First-principles data

crystal; symmetry; system; theory; remark; result; measured
ScGaCO; P6_3mc; -; GGA-PBEsol; -; formation energy -1.43 eV/atom; -
TaNb5As2P4; P1; -; PET-MAD-S 1.6 (machine-learned potential); -; "shear modulus (Hill average) 96.78 GPa; Young's modulus (Hill average) 243.2 GPa; highest zone-centre vibration of the computed cell 371.0 cm⁻¹; energy of mixing from Nb3AsP2 and Ta3AsP2 in the Fdd2 structure -0.250 meV/atom; Poisson's ratio (Hill average) 0.256; longitudinal speed of sound in a polycrystal 6.183 km/s"; -
CsLiZnS2; C2/c; -; mBEEF; -; electron effective mass 0.34 m_e; -
BeCdSeTe; Pmm2; -; r²SCAN; -; "mean electronic relative permittivity 6.809; long-wavelength refractive index (mean over directions) 2.609"; -
W2NbSb; P42/mmc; on the lattice of Ta2NbSb; HSE03+SOC; -; density of states within about 0.2 eV of the Fermi level 0.533 states/eV per atom; -
KLi2As; R-3m; -; GGA-PBEsol; -; bulk modulus 21 GPa; -
BaCaPtAl; R3m; -; GGA-PBEsol; -; "resistivity times mean free path, ρλ (mean over directions) 18.57 10⁻¹⁶ Ω m²; resistivity times mean free path, ρλ (in the basal plane) 15.72 10⁻¹⁶ Ω m²; resistivity times mean free path, ρλ (along c) 29.11 10⁻¹⁶ Ω m²; Poisson's ratio (Hill average) 0.406; longitudinal speed of sound in a polycrystal 2.408 km/s; transverse speed of sound in a polycrystal 0.956 km/s"; -
LaHBr2; R3m; -; PET-MAD-S 1.6+D3(BJ) (machine-learned potential); without LO-TO splitting; highest zone-center phonon 928 cm-1; -
Sr2HfTe4; Pbam; -; GGA-PBEsol; -; formation energy -1.26 eV/atom; -
silicon carbide; Pnnm; -; GGA-PBEsol; -; calculated smallest direct gap 1.670 eV; SiC (cubic, F-43m): smallest direct gap 6.0 eV (300 K)
MgLaNO; P4/mmm; -; RPA@r²SCAN; -; formation energy -1.85 eV/atom; -
Si5CGe4; R3m; -3% uniaxial strain along [0001]; HSE; -; "density of states within about 0.2 eV of the Fermi level 0.034 states/eV per atom; energy relative to the unstrained cell 11.59 meV/atom; uniaxial stress, positive in tension -6.480 GPa"; -